Simulation summary

With GGA-PBE, we obtain for hafnium niobium oxide (HfNb₃O₈) (Pmmm) a calculated energy gap of 0.0 eV.

With GGA-PBEsol, we obtain for Ta2GeTe (Imm2) a calculated energy gap of 0.0 eV.

Calculations on SnGeSi₄O₁₂ (C2) with HSE03 yield a calculated energy gap of 5.3 eV.

Calculations on a (1 0 0) slab of B11 ZrAg (P4/nmm) (slab thickness = 3.4 Å) with DFT-LDA yield a calculated energy gap of 0.0 eV.